Computed values

Crystal & Symmetry & System & Method & Result & observed \\
\hline
cobalt silicide (Co$_{3}$Si) & #221 & under biaxial strain of +1.5% in the (111) plane, other dimensions fixed & DFT (PBEsol) & lowest optical phonon at the zone centre (negative if imaginary) 180.5 cm⁻¹ & - \\
ringwoodite (magnesium orthosilicate) & - & under biaxial strain of +3% in the (110) plane & DFT-LDA & mean electronic relative permittivity 3.071; long-wavelength refractive index (mean over directions) 1.752 & unstrained Mg2SiO4 (forsterite): refractive index = 1.67 (at 589 nm, single value for birefringent crystal) \\
SnGe7C4 & P3m1 & +1% uniaxial strain along [11-20] & GFN1-xTB (tight binding) & calculated band gap 0.00 eV & - \\
Hf-Zr-Ti-Al compound HfZr$_{2}$Ti$_{3}$Al$_{6}$ & #12 & - & PET-OMat-S (machine-learned potential) & volume 17.7 Å³ per atom & - \\